Calculated properties

KPbInCl6 (P-31c) | r2SCAN+rVV10 | average electron effective mass 3.10 mₑ
PaMo6S8 (R-3) | r2SCAN meta-GGA | average electron effective mass 4.30 mₑ
WO3 (Cmcm) | r2SCAN meta-GGA | average electron effective mass 0.46 mₑ; vs expt.: WO3 (P21/c): electron mass = 0.9 m_e (298 K, approximate value)
Pb2CoTeO6 (P-1) | r2SCAN+U | average electron effective mass 0.64 mₑ
Sr2Cr(CO3)F5 (P21/c) | r2SCAN+U | average electron effective mass 32.00 mₑ
Ti3V5O16 (Cm) | r2SCAN+U | average electron effective mass 5.30 mₑ
LaNpN2Te (Cmcm) | r2SCAN meta-GGA | average electron effective mass 2.60 mₑ
Rb4Zr6CCl18 (C2/m) | r2SCAN+rVV10 | average electron effective mass 14.00 mₑ
K2EuNb5O15 (Pbam) | r2SCAN meta-GGA | average electron effective mass 27.00 mₑ
C16H16O5 (P21) | r2SCAN+rVV10 | average electron effective mass 13.00 mₑ
Na2TmSbSe4 (P2/m) | r2SCAN+rVV10 | average electron effective mass 0.30 mₑ
C6H4CrErNO6 (P212121) | r2SCAN+rVV10 | average electron effective mass 13.00 mₑ
Tl2CaNiF6 (Fm-3m) | r2SCAN+U | average electron effective mass 0.49 mₑ
Ce2Zr2O7 (Fd-3m) | r2SCAN+U | average electron effective mass 8.30 mₑ
Ca2B2O5 (P21/c) | r2SCAN meta-GGA | average electron effective mass 0.56 mₑ
Ni3Mn2Ti(PO4)6 (P1) | r2SCAN+U | average electron effective mass 44.00 mₑ